First-principles data

When the (111̄) facet of double perovskite RuGdSr₂O₆ is calculated with r²SCAN, the surface energy is 1.1 J/m^2.
We ran r²SCAN on IrCa₃O₆ (R3̄) (remark: without scattering by spins) and found that its κ_lat along the a axis at 300 K from the phonon Boltzmann equation in r2SCAN is 7.72 W/mK, its b-axis lattice thermal conductivity at 300 K from the Boltzmann transport equation with r2SCAN is 7.72 W/mK, its lattice thermal conductivity κL in the c direction at 300 K from the phonon BTE with the r2SCAN functional is 7.08 W/mK, its direction-averaged phonon thermal conductivity of the isotopically pure crystal at 300 K from the Boltzmann transport equation with r2SCAN is 7.53 W/mK and its r2SCAN-BTE phonon thermal conductivity at 300 K, maximised over all directions is 7.72 W/mK.
We ran r²SCAN on Co₄TaSc₃ (P4/mmm) and found that its V/N is 15 A^3/atom.
When ZnCu₂SiSe₂S₂ (C2) is calculated with Boltzmann equation in the hybrid HSE06, the HSE06 BTE fraction of phonon thermal conductivity arising from intermode tunneling at 300 K is 2.00 %, the HSE06 Boltzmann-transport lattice thermal conductivity anisotropy (highest/lowest direction) at 300 K is 1.08, the smallest principal value of the HSE06 BTE lattice thermal conductivity tensor at 300 K is 4.73 W/mK, the average fractional linewidth Γ/ω at T = 300 K from the HSE06 phonon BTE is 2.64 % and the Tr(κph)/3 at 300 K at the HSE06 level is 4.9 W/mK.
We ran BSE on r²SCAN on perovskite ScHoO₃ and found that its O K-edge XLD is 1.18 Mb and its energy of the first O K-edge peak below the conduction band minimum (BSE) is 1.2 eV.
When Heusler InPd₂Y is calculated with r²SCAN, the line resistivity at 8 nm linewidth and 300 K (square cross-section, r2SCAN with any spin-orbit coupling correction) is 32.6 micro-ohm cm, the Drude relaxation time at 300 K (r2SCAN, with any spin-orbit correction) is 6.3 fs, the ρph(77 K) from Ziman's formula (r2SCAN, with any SOC correction) is 5.06 micro-ohm cm, the ħω_p (r²SCAN) is 5.91 eV, the (1/ρ)(dρ/dT) of the phonon-limited resistivity at 300 K in r2SCAN with any SOC correction is 0.340 % per K and the resistivity anisotropy ρ_max/ρ_min (r2SCAN, with any spin-orbit correction) is 1.00.
When Ba4Zr3S10 (P21/c) is calculated with perturbation theory for the dielectric response (r²SCAN), the high-frequency dielectric constant ε∞ used in the polaron model is 7.27.
When Hf2Si (I4/mcm) is calculated with anisotropic Eliashberg theory in r²SCAN, the Tc (anisotropic Eliashberg, r2SCAN) is 0.0 K.
When In₃SbS₆ (P2₁/m) is calculated with r²SCAN+rVV10, the magnetic moment is 0.0 μ_B/atom.
When La₅Si₂Te₂ (Cmce) is calculated with r²SCAN, the largest local moment is 0.47 Bohr magnetons, the magnetization is 0.00 T, the magnitude of the spin polarisation P at the Fermi energy is 0.00 % and the energy change from FM to the most stable non-FM ordering is -40 meV per magnetic atom.
We ran HSE06+D3 on Rb₂Se₂O₅ (C222₁) and found that its calculated band gap is 3.5 eV.
When zircon-type ScAsO₄ (I4₁/amd) is calculated with HSE06, the magnetic moment is 0.0 μ_B/atom.